[r²SCAN] tetragonal AlBN2 in P-4m2, at 5 GPa: V/N = 8 Å³ per atom
[r²SCAN+D3(BJ)-ATM] orthorhombic ScRhPdCu in Pmmm: V/N = 15 Å³ per atom
[SevenNet-l3i5 (machine-learned potential)] hexagonal Ca3SeC3 in P-6m2: V/N = 19 Å³ per atom
[PBEsol] rhombohedral calcium zirconate (CaZrO3) in R-3 (remark: without LO-TO splitting): ω_max(Γ) = 645 cm⁻¹
[r²SCAN+D3(BJ)] NaAuF4 in I4/mcm: Γ-point frequency of the computational cell's topmost phonon branch = 584.0 cm⁻¹
[r²SCAN] monoclinic Sc6As3Te2Se in C2/m: DOS near EF (about ±0.4 eV) = 0.447 states/eV per atom, Γ-point frequency of the computational cell's topmost phonon branch = 259.7 cm⁻¹, Sc2AsSe–Sc2AsTe mixing energy (R-3m endmembers as reference) = 12.69 meV atom⁻¹
[r²SCAN] Sr2Au3Ga in Pmm2: V/N = 25 Å³ per atom
[PET-OMat-S (machine-learned potential)] Be2Ge2P3Sb in C2: V/N = 20 Å³ per atom
[MACE-MPA-0 (machine-learned potential)] orthorhombic Ga2NSb in Pmc2_1, at 2 GPa (remark: doubtful: it relaxed to a cell whose proportions differ from the given one's by over 8%; without LO-TO splitting): ω_max(Γ) = 371 cm⁻¹
[PBEsol] monoclinic Cu2CdSiS4 in Pc: effective mass of electrons = 0.18 m0
[HSE06] ScCu2GaO4 in P-3m1, at 4 GPa: theoretical Eg^dir = 3.784 eV
[PBEsol] monoclinic K2AuAgS2 in C2/m: formation energy from the elements = -0.7 eV/atom
[HSE06] SrInB2O6 in R-3: formation energy from the elements = -2.2 eV/atom
[WC] hexagonal ScAg5 in P-62m: DOS near EF (about ±0.2 eV) = 0.533 states/eV per atom
[LDA] tetragonal ZrTiNi2Ge4 in P4mm: formation energy from the elements = -0.6 eV/atom
[HSE06] tetragonal HfZrRu2Sb2 in P-4m2: bulk modulus B = 156 GPa
[TPSS] GeSi9 in R3m: theoretical bandgap = 0.6 eV
[r²SCAN] monoclinic Ta2Al3 in C2/m: bulk resistivity at room temperature = 25 μΩ cm
[PET-OMAD-S+D3(BJ) (machine-learned potential)] monoclinic BiSbSTe2 in Cm, -1% uniaxial deformation along [010]: min. optical phonon freq. at Γ (imag. as negative) = 33.84 cm⁻¹
[r²SCAN] ZrRhBi in F-43m, +2% biaxial strain in the (001) plane: V/N = 22 Å³ per atom
[LDA] rhombohedral In2PSb in R3m, at 6 GPa: V/N = 27 Å³ per atom
[PET-OMAD-S (machine-learned potential)] rhombohedral Pt3SiGe4 in R3m: min. optical phonon freq. at Γ (imag. as negative) = 23.13 cm⁻¹
[PET-OMAD-S+D3(BJ) (machine-learned potential)] MgCd2Zn3S6 in Pmm2: arithmetic mean of the Voigt and Reuss shear moduli = 22.44 GPa, polycrystalline Young's modulus (Hill) = 60.95 GPa, isotropic Poisson ratio (VRH) = 0.358, polycrystalline longitudinal sound velocity = 4.900 km/s, transverse sound velocity vt of the polycrystalline aggregate = 2.304 km/s, Debye temperature from elastic constants = 280.4 K
[HSE03] rhombohedral Pb2ZrNbO6 in R3m: V/N = 14 Å³ per atom